First-principles data

C (No. 227), Ge_{C} defect, neutral by HSE06 hybrid DFT → distance from Ge to C (the 4 nearest C) 1.77 Å, stretching force constant between Ge and C (the 4 nearest C) 32.1 eV/Å²